DFT results

HSE06 on r2SCAN geometries gives F-43m CdTe containing 4.5×10²⁰ cm⁻³ of Br_Te defects (3.12% of Te sites) (non-SOC calculation, ordered array of charge-neutral dopants, undoped r2SCAN+rVV10 cell parameters) (remark: this method missed its lab check) a calculated change in the band gap (undoped host with as many electrons in jellium) of -0.048 eV.
r²SCAN predicts that I-doped ZnSe (F-43m, 6.25% of Se sites substituted, 1.4×10²¹ cm⁻³) (periodically doped with neutral impurities, r2SCAN cell parameters from before doping, excluding SOC) (remark: the same calculation in HSE06 missed its lab check) has a calculated change in the band gap (undoped host with as many electrons in jellium) of -0.029 eV.
r²SCAN predicts that ZnSe (F-43m) with Cl on 6.25% of the Se sites (1.4×10²¹ cm⁻³) (periodic array of neutral dopants, at the undoped r2SCAN lattice, no spin-orbit coupling) (remark: the same calculation in HSE06 missed its lab check) has a calculated change in the band gap (undoped host with as many electrons in jellium) of -0.029 eV.
TASK on r2SCAN geometries gives F-43m AlSb containing 2.7×10²⁰ cm⁻³ of Ge_Sb defects (1.56% of Sb sites) (non-SOC calculation, ordered array of charge-neutral dopants, undoped r2SCAN+rVV10 cell parameters) (remark: the same calculation in HSE06 missed its lab check) a calculated change in the band gap (undoped host with as many holes in jellium) of 0.010 eV, an optical effective mass (undoped host with as many holes in jellium) of 0.395 m_e and a unscreened plasma energy (undoped host with as many holes in jellium) of 0.967 eV.
TASK on r2SCAN+rVV10 geometries gives As-doped 2H-MoTe2 (P63/mmc) with 1.56% of Te sites substituted (4.1×10²⁰ cm⁻³) (layered bulk, neutral dopants in a periodic supercell, undoped r2SCAN+rVV10 lattice parameters, without SOC) (remark: the same calculation in HSE06 missed its lab check) a calculated change in the band gap (undoped host with as many holes in jellium) of 0.002 eV.
TASK on r2SCAN geometries predicts that La-doped InGaZnO4 (R3m, 11.1% of Zn sites substituted, 1.4×10²¹ cm⁻³) (crystalline, Ga and Zn in distinct layers, ordered neutral dopants, lattice constants fixed at pristine r2SCAN values, SOC neglected) (remark: the same calculation in HSE06 missed its lab check) has a calculated change in the band gap (undoped host with as many electrons in jellium) of -0.034 eV, a rise of the absorption edge (undoped host with as many electrons in jellium) of 1.243 eV, an optical effective mass (undoped host with as many electrons in jellium) of 0.473 m_e and a unscreened plasma energy (undoped host with as many electrons in jellium) of 1.99 eV.
LAK on r2SCAN geometries predicts that 1.56 at.% Zn-substituted Ge (Fd-3m, impurity density 6.8×10²⁰ cm⁻³) (periodic arrangement of neutral dopant atoms, undoped bulk r2SCAN cell dimensions, without spin-orbit coupling, E_CBM evaluated at L) (remark: the same calculation in HSE06 missed its lab check) has a calculated change in the band gap (undoped host with as many holes in jellium) of 0.007 eV, a rise of the absorption edge (undoped host with as many holes in jellium) of 0.859 eV, an optical effective mass (undoped host with as many holes in jellium) of 0.329 m_e and a unscreened plasma energy (undoped host with as many holes in jellium) of 2.39 eV.
r²SCAN predicts that C-doped GaP (F-43m, 6.25% of P sites substituted, 1.5×10²¹ cm⁻³) (periodically doped with neutral impurities, r2SCAN cell parameters from before doping, excluding SOC) (remark: the same calculation in HSE06 missed its lab check) has a calculated change in the band gap (undoped host with as many holes in jellium) of 0.047 eV, an optical effective mass (undoped host with as many holes in jellium) of 0.488 m_e and a unscreened plasma energy (undoped host with as many holes in jellium) of 2.09 eV.
r²SCAN predicts that F-43m BAs containing 5.7×10²⁰ cm⁻³ of Si_As defects (1.56% of As sites) (periodically doped with neutral impurities, r2SCAN cell parameters from before doping, excluding SOC) (remark: the same calculation in HSE06 missed its lab check) has a calculated change in the band gap (undoped host with as many holes in jellium) of 0.009 eV, an optical effective mass (undoped host with as many holes in jellium) of 0.327 m_e and a unscreened plasma energy (undoped host with as many holes in jellium) of 1.55 eV.
HSE06 on r2SCAN geometries gives MgZnO2:Ce (space group Pmc2₁) with Ce substituting 12.5% of Mg, [Ce_Mg] = 2.6×10²¹ cm⁻³ (ordered alloy supercell, periodic charge-neutral doping, pristine r2SCAN lattice constants, SOC not included) (remark: this method missed its lab check) a calculated change in the band gap (undoped host with as many electrons in jellium) of -0.304 eV, a rise of the absorption edge (undoped host with as many electrons in jellium) of 1.417 eV, an optical effective mass (undoped host with as many electrons in jellium) of 0.547 m_e and a unscreened plasma energy (undoped host with as many electrons in jellium) of 2.58 eV.
TASK on r2SCAN geometries predicts that GaAlAs2 (P-4m2) with Cd on 6.25% of the Al sites (6.8×10²⁰ cm⁻³) (ordered alloy, periodic array of neutral dopants, at the undoped r2SCAN lattice, no spin-orbit coupling) (remark: the same calculation in HSE06 missed its lab check) has a calculated change in the band gap (undoped host with as many holes in jellium) of 0.015 eV, an optical effective mass (undoped host with as many holes in jellium) of 0.481 m_e and a unscreened plasma energy (undoped host with as many holes in jellium) of 1.40 eV.
LAK on r2SCAN geometries gives Mg-doped BAs (F-43m, 3.12% of B sites substituted, 1.1×10²¹ cm⁻³) (periodically doped with neutral impurities, r2SCAN cell parameters from before doping, excluding SOC) (remark: the same calculation in HSE06 missed its lab check) a calculated change in the band gap (undoped host with as many holes in jellium) of 0.018 eV, an optical effective mass (undoped host with as many holes in jellium) of 0.358 m_e and a unscreened plasma energy (undoped host with as many holes in jellium) of 2.10 eV.
LAK on r2SCAN geometries predicts that AlP (F-43m) with C on 6.25% of the P sites (1.5×10²¹ cm⁻³) (periodic array of neutral dopants, at the undoped r2SCAN lattice, no spin-orbit coupling) (remark: the same calculation in HSE06 missed its lab check) has a calculated change in the band gap (undoped host with as many holes in jellium) of 0.050 eV, an optical effective mass (undoped host with as many holes in jellium) of 0.698 m_e and a unscreened plasma energy (undoped host with as many holes in jellium) of 1.73 eV.
r²SCAN gives InAlP2 (P-4m2) with Cd on 3.12% of the Al sites (3.4×10²⁰ cm⁻³) (ordered alloy, periodic array of neutral dopants, at the undoped r2SCAN lattice, no spin-orbit coupling) (remark: the same calculation in HSE06 missed its lab check) a calculated change in the band gap (undoped host with as many holes in jellium) of 0.014 eV, an optical effective mass (undoped host with as many holes in jellium) of 0.590 m_e and a unscreened plasma energy (undoped host with as many holes in jellium) of 0.892 eV.
LAK on r2SCAN geometries gives InSb (F-43m) with Cd on 1.56% of the In sites (2.3×10²⁰ cm⁻³) (periodic array of neutral dopants, at the undoped r2SCAN+rVV10 lattice, no spin-orbit coupling) (remark: the same calculation in HSE06 missed its lab check) a calculated change in the band gap (undoped host with as many holes in jellium) of -0.001 eV, a rise of the absorption edge (undoped host with as many holes in jellium) of 0.268 eV, an optical effective mass (undoped host with as many holes in jellium) of 0.371 m_e and a unscreened plasma energy (undoped host with as many holes in jellium) of 0.915 eV.
HSE06 on r2SCAN geometries gives Tl-doped Si3Ge (P-4m2, 1.5×10²¹ cm⁻³, 4.17% of Si sites substituted) (ordered alloy, periodic neutral dopants, site beside 2 Si and 2 Ge, undoped r2SCAN lattice, site symmetry mm2, no SOC) (remark: this method missed its lab check; another form is close in energy, and other methods may prefer it) a calculated change in the band gap (undoped host with as many holes in jellium) of -0.002 eV, an optical effective mass (undoped host with as many holes in jellium) of 0.374 m_e and a unscreened plasma energy (undoped host with as many holes in jellium) of 2.36 eV.